{"compound": "SiN:H (amorphous, H content 20 at.%, model Si44N62H26)", "system": "reaction Si-H + NH3 → Si-NH2 + H2 of one molecule with one Si-H bond, for a single 1.48 Å bond judged typical, the attacked silicon binding hydrogen at 1.48 Å and three nitrogen atoms at 1.73, 1.74 and 1.81 Å, the leaving hydrogen binding 1 Si", "method": "rev-vdW-DF2 on r2SCAN+rVV10 geometries", "remark": "barely checked against measurements; the glass is a bond-switching model; probably about 0.2 eV too low, to judge by coupled cluster on molecules; includes a lasting rearrangement of the glass", "transition-state energy (relative to the free gas and the empty glass) [eV]": 1.78}
{"compound": "a-Al2O3 with a surface OH coverage of 7.2 per nm²", "system": "reaction O-[C4H12NSi]* + HfCl4 → O-HfCl3* + [C4H12NSi]Cl at a full inhibitor layer of bis(dimethylamino)dimethylsilane (bound by SiMe2(NMe2)2 + H* → SiC4H12N* + C2H7N; 1.8 per nm²), less one molecule per cell,, in-plane cell area 1.11 nm²", "method": "HSE06-D3(BJ)//r2SCAN+rVV10", "remark": "not checked against measurements; an unconfirmed saddle; one patch of a glass that a learned potential made; the slab has a lower form", "transition-state energy (relative to the separated reactants) [eV]": -0.10, "activation barrier (from the adsorbed state) [eV]": 2.75}
{"compound": "β-Si3N4(0001) with 6.0 OH and 6.0 NH per nm²", "system": "reaction O-H* + HfCl4 → O-HfCl3* + HCl at a full inhibitor layer of (dimethylamino)trimethylsilane (bound by SiMe3(NMe2) + H* → SiC3H9* + C2H7N; 2.0 per nm²), less one molecule per cell,, 1.50 nm² cell", "method": "HSE06-D3(BJ)//r2SCAN+rVV10", "remark": "not checked against measurements; from a constrained structure, not a true saddle; the slab has a lower form", "transition-state energy (relative to the separated reactants) [eV]": -0.46, "activation barrier (from the adsorbed state) [eV]": 1.54, "shift of the transition-state energy by the inhibitor (inhibited less uninhibited surface, each at its best site) [eV]": -0.48}
{"compound": "a-TiO2 with a surface OH coverage of 4.1 per nm²", "system": "reaction [C5H7O2]* + Ru(tmm)(CO)3 → [C5H7O2]Ru(tmm)(CO)2* + CO (Ru(tmm)(CO)3 = tricarbonyl(trimethylenemethane)ruthenium) at a full inhibitor layer of acetylacetone (enol) (bound by Hacac + OH* → C5H7O2* + H2O; 2.0 per nm²), less one molecule per cell,, in-plane cell area 1.46 nm²", "method": "HSE06-D3(BJ)//r2SCAN+rVV10", "remark": "not checked against measurements; an unconfirmed saddle; one patch of a glass that a learned potential made", "transition-state energy (relative to the separated reactants) [eV]": 1.19, "activation barrier (from the adsorbed state) [eV]": 2.07}
{"compound": "bare W(110)", "system": "reaction Hf(MeCp)2Me(OMe) → Hf(MeCp)2(OMe)* + Me* (Hf(MeCp)2Me(OMe) = methoxo(methyl)bis(methylcyclopentadienyl)hafnium) at a full inhibitor layer of ethanol (bound by EtOH → C2H5O* + ½ H2; 6.7 per nm²), less one molecule per cell,, 1.48 nm² cell", "method": "r2SCAN+rVV10", "remark": "not checked against measurements; an unconfirmed saddle; the reference layer relaxed to a lower form", "transition-state energy (relative to the separated reactants) [eV]": 1.53, "activation barrier (from the adsorbed state) [eV]": 2.25, "shift of the transition-state energy by the inhibitor (inhibited less uninhibited surface, each at its best site) [eV]": 4.62}
{"compound": "hydrogenated amorphous silicon carbonitride (SiCN:H) with 39% H (modelled as Si36N22C28H54)", "system": "reaction Si-H + H2O → Si-OH + H2 of one molecule with one Si-H bond, at one 1.49 Å bond picked as typical, with the attacked Si bonded to 1 H, 1 N and 2 C, and the leaving H to 1 Si", "method": "r2SCAN+rVV10", "remark": "barely checked against measurements; the glass is a bond-switching model; probably about 0.2 eV too low, to judge by coupled cluster on molecules", "transition-state energy (relative to the free gas and the empty glass) [eV]": 1.46, "activation barrier (from the molecule's lowest state beside the bond) [eV]": 2.12}
{"compound": "a-SiO2 with a surface OH coverage of 4.1 per nm²", "system": "reaction O-[C8H11O2Si]* + Hf(NMe2)4 → O-Hf(NMe2)3* + [C8H11O2Si]NMe2 (Hf(NMe2)4 = tetrakis(dimethylamido)hafnium) at a full inhibitor layer of trimethoxy(phenyl)silane (bound by SiPh(OMe)3 + H* → SiC8H11O2* + CH4O; 2.1 per nm²), less one molecule per cell,, in-plane cell area 1.45 nm²", "method": "r2SCAN+rVV10", "remark": "not checked against measurements; from a constrained structure, not a true saddle; one patch of a glass that a learned potential made; the reference layer relaxed to a lower form; the slab has a lower form", "transition-state energy (relative to the separated reactants) [eV]": 0.04, "activation barrier (from the adsorbed state) [eV]": 1.05}
{"compound": "amorphous MoO3 with 4.1 OH per nm² (a model of molybdenum's native oxide)", "system": "reaction O-[C3H9Si]* + Hf(NMe2)4 → O-Hf(NMe2)3* + [C3H9Si]NMe2 (Hf(NMe2)4 = tetrakis(dimethylamido)hafnium) at a full inhibitor layer of (dimethylamino)trimethylsilane (bound by SiMe3(NMe2) + H* → SiC3H9* + C2H7N; 2.7 per nm²), 1.46 nm² cell", "method": "optB88-vdW//r2SCAN+rVV10", "remark": "not checked against measurements; a structure isn't fully relaxed; from a constrained structure, not a true saddle; one patch of a glass that a learned potential made", "transition-state energy (relative to the separated reactants) [eV]": 1.17, "activation barrier (from the adsorbed state) [eV]": 2.25}